Simulation summary

[LDA] trigonal barium silicide, (11-20) biaxial strain, ε_∥ = -2.25%, ε_⊥ = 0 (remark: doubtful): resistivity times mean free path, ρλ (mean over directions) = 21.66 10⁻¹⁶ Ω m²
[PBEsol] AgCu2Ni in P4mm, No. 99: resistivity times mean free path, ρλ (mean over directions) = 8.674 10⁻¹⁶ Ω m², resistivity times mean free path, ρλ (in the basal plane) = 8.273 10⁻¹⁶ Ω m², resistivity times mean free path, ρλ (along c) = 9.604 10⁻¹⁶ Ω m², Poisson's ratio (Hill average) = 0.371, longitudinal speed of sound in a polycrystal = 4.785 km/s, transverse speed of sound in a polycrystal = 2.167 km/s
[PBEsol] GeSc2Te in R3m, No. 160: resistivity times mean free path, ρλ (mean over directions) = 37.29 10⁻¹⁶ Ω m², resistivity times mean free path, ρλ (in the basal plane) = 41.04 10⁻¹⁶ Ω m², resistivity times mean free path, ρλ (along c) = 31.52 10⁻¹⁶ Ω m², Poisson's ratio (Hill average) = 0.291, longitudinal speed of sound in a polycrystal = 4.759 km/s, transverse speed of sound in a polycrystal = 2.585 km/s
[PBEsol] AgNiPtW in I-4m2, No. 119: resistivity times mean free path, ρλ (mean over directions) = 12.03 10⁻¹⁶ Ω m², resistivity times mean free path, ρλ (in the basal plane) = 9.834 10⁻¹⁶ Ω m², resistivity times mean free path, ρλ (along c) = 21.78 10⁻¹⁶ Ω m², Poisson's ratio (Hill average) = 0.362, longitudinal speed of sound in a polycrystal = 4.701 km/s, transverse speed of sound in a polycrystal = 2.183 km/s